Crystal & Space group & System & Functional & Result \\
\hline
cubic BAs & F-43m & Zn on B's site & DFT-HSE06 & r$_{min}$(Zn–As), charge state q = 0 2.25 angstrom; Zn off-site displacement, q = 0 0.03 angstrom; r$_{min}$(Zn–As), charge state q = -1 2.25 angstrom; Zn off-site displacement, q = -1 0.01 angstrom \\
cubic ordered In$_{0.75}$Al$_{0.25}$As & P$\bar{4}$3m, #215 & interstitial zinc ($\mathrm{Zn_{i}}$), an ordered alloy & DD-RSH-CAM & r$_{min}$(Zn–As), charge state q = +2 2.55 angstrom \\
zinc-blende GaAs & F-43m & Zn on Ga's site & DFT-HSE06 & r$_{min}$(Zn–As), charge state q = -1 2.44 angstrom; Zn off-site displacement, q = -1 0.01 angstrom \\
CuAu-ordered GaAlAs2 & P-4m2 & Zn on Al's site, an ordered alloy & DFT-HSE06 & r$_{min}$(Zn–As), charge state q = 0 2.43 angstrom; Zn off-site displacement, q = 0 0.02 angstrom; r$_{min}$(Zn–As), charge state q = -1 2.45 angstrom; Zn off-site displacement, q = -1 0.00 angstrom \\